DFT results

[GGA-PBEsol] Mo in No. 229, kink in a step parallel to the [-111] direction on the (211) facet, calculated on vicinal (15 5 8) with 10.6 Å wide terraces and a kink–kink distance of 8.1 Å, no reconstruction (remark: not checked against measurements; not converged with the slab's thickness or the k-mesh; depends on the convention for the step's length, here its perpendicular projection): energy to form one of the step's two kinds of kink = 340 meV